{"compound": "hydroxylated m-ZrO2(-111) with 4.5 bridging OH/nm²", "system": "reaction O-H* + HfCl4 → O-HfCl3* + HCl at a full inhibitor layer of (dimethylamino)trimethylsilane (bound by SiMe3(NMe2) + H* → SiC3H9* + C2H7N; 3.0 per nm²), less one molecule per cell,, 1.33 nm² cell, gas at 10 Pa", "method": "transition-state theory on r2SCAN+rVV10", "remark": "not checked against measurements; with estimated vibrations", "Arrhenius activation energy of the reaction from the adsorbed state (250 °C) [eV]": 0.70, "log10 of the prefactor of the reaction from the adsorbed state in s⁻¹ (250 °C)": 13.1, "log10 of the rate constant of the reaction from the adsorbed state in s⁻¹ (250 °C)": 6.3, "log10 of the reverse rate constant in s⁻¹ (250 °C)": 8.1, "Arrhenius activation energy of desorption of the gaseous product (250 °C) [eV]": 0.23, "log10 of the prefactor of desorption of the gaseous product in s⁻¹ (250 °C)": 15.2}
{"compound": "aqueous [Mn(OH)2(H2O)3]", "system": "distorted trigonal bipyramidal, sextet", "method": "ωB97M-V/SMD//B3LYP-D4 with no outer waters", "intrinsic atomic orbital charge on Mn [e]": 1.41, "mean intrinsic atomic orbital charge per hydroxide ligand [e]": -0.80, "mean intrinsic atomic orbital charge per water ligand [e]": 0.07, "intrinsic atomic orbital charge on the most positive H [e]": 0.430, "spin population on Mn": 4.78}
{"compound": "an O vacancy in amorphous In-Zn oxide (In:Zn = 1:3)", "system": "153-atom sample no. 1", "method": "HSE06 (relaxed in HSE06) + transition-state theory with r2SCAN prefactors", "remark": "a learned potential made the glass; not checked against measurements", "activation energy of the defect's diffusivity (charge +2, 100 to 400 °C) [eV]": 0.85, "log10 of the diffusivity's Arrhenius prefactor in cm²/s (charge +2, 100 to 400 °C)": -1.8}
{"compound": "amorphous In-Zn oxide (In:Zn = 1:1)", "system": "O atom (bonded to 2 In and 2 Zn; to 4 Zn without the defect; 1.55 Å from the defect) at an O vacancy holding one H (charge +1; as H on metal; the missing O was bonded to 3 In and 1 Zn; nearest metals In at 2.0 Å, In at 2.3 Å, In at 2.5 Å, Zn at 2.6 Å and Zn at 2.6 Å)", "method": "r²SCAN", "remark": "not checked against measurements; a learned potential made the glass; without the cell's charged background, about 0.2 eV higher per unit of positive charge; with the core hole its sign may differ", "initial-state O 1s binding-energy shift (relative to its element's mean in the defect-free film) [eV]": 0.03, "initial-state O 1s binding-energy shift (relative to the same atom without the defect) [eV]": 0.11}
{"compound": "SiClCH2CHCH2(a) → SiCH2CHCH2(a) + Cl(a) on the Si-terminated (111) face of NiSi2", "method": "harmonic transition-state theory on rev-vdW-DF2", "remark": "this method missed its lab check on barriers", "log10 of the forward rate constant in s⁻¹ (200 °C)": 6.6, "log10 of the forward rate constant in s⁻¹ (300 °C)": 7.6, "log10 of the forward rate constant in s⁻¹ (400 °C)": 8.4, "log10 of the backward rate constant in s⁻¹ (300 °C, per site at unit coverages)": 7.1}
{"compound": "Ni at the Σ7 (21-30)[0001] STGB in hcp Ru", "system": "substituting for Ru, 3.28 solute atoms per nm²", "method": "r2SCAN + Landauer transport", "remark": "this method missed its lab check on pure metals' clean boundaries; the solute changed the boundary's structure; may not be converged", "specific resistance added to the clean boundary's [fΩ m²]": -0.012, "specific resistance [fΩ m²]": 0.563, "mean electron reflection probability [%]": 45.2, "Landauer conductance per area [×10¹⁵ S/m²]": 0.8025}
{"compound": "GaAl7N8", "space_group": "Cm", "system": "beryllium substitutional on gallium (BeGa), an ordered alloy", "method": "r2SCAN with HSE06 band edges + a polaron self-interaction correction", "remark": "such peaks were too low in GaN; this method missed its lab check on levels", "emission peak if radiative (electron capture at charge 0) [eV]": 2.89}
{"compound": "amorphous In-Ga-Zn oxide (In:Ga:Zn = 4:2:3)", "system": "Zn atom (bonded to 3 O; to 4 O without the defect; 2.14 Å from the defect) at an O vacancy (charge 0; the missing O was bonded to 2 In and 2 Zn; nearest metals In at 2.1 Å, Zn at 2.1 Å, Zn at 2.6 Å, In at 3.2 Å and In at 3.5 Å)", "method": "LAK on r2SCAN geometries", "remark": "such values missed their lab check; a learned potential made the glass; it may ionize in a larger cell; includes a lasting rearrangement of the glass", "quadrupole coupling C_Q of ⁶⁷Zn [MHz]": 53.9}
{"compound": "isolated neutral Ge–Zr atom pair", "system": "lowest electronic state found, the interaction energy over the bare nuclei's repulsion", "method": "scalar-relativistic r2SCAN", "remark": "not checked against measurements; r2SCAN's free Zr atom has a configuration that isn't the lowest in CCSD(T)", "screening function (1.6 Å apart)": 0.000883, "screening function (1.8 Å apart)": 0.000239, "screening function (2 Å apart)": -0.000101, "screening function (2.2 Å apart)": -0.000253}
{"compound": "additional F atom in a-MoN", "system": "in one cell, at the most stable site, with nearby atoms Mo 2.08, Mo 2.22, Mo 2.40 Å away, without zero-point energy", "method": "PBEsol on rescaled r2SCAN geometries", "remark": "not checked against measurements; a most stable site has a host atom moved to another place, and a lower one may have been missed; a learned potential made the glass", "solution energy at the most stable site (per atom, from F2 gas) [eV]": -3.53}
{"compound": "the gas-phase reaction BCl2(OSiH3) → BCl2 + OSiH3", "method": "a collision-limit estimate on CCSD(T)//PBE0-D3(BJ)", "remark": "not checked against measurements", "log10 of an upper bound on the high-pressure rate constant in s⁻¹ (200 °C)": -50.0, "log10 of an upper bound on the high-pressure rate constant in s⁻¹ (300 °C)": -38.0, "log10 of an upper bound on the high-pressure rate constant in s⁻¹ (400 °C)": -29.5}
{"compound": "wurtzite gallium mononitride", "space_group": "P63mc", "system": "oxygen-arsenic pair (ON–AsN), charge +1, atom: O with 4 Ga at 2.00 to 2.03 Å, part of the defect", "method": "HSE06 ΔSCF on r2SCAN geometries", "remark": "such values missed their lab check", "core-level O 1s binding-energy shift (relative to O on N's site at charge +1) [eV]": -0.08}